First-principles data

1T-PtS2 [P-3m1] | r2SCAN+rVV10 | nearest-neighbour bond length d(Pt–S) 2.39 angstrom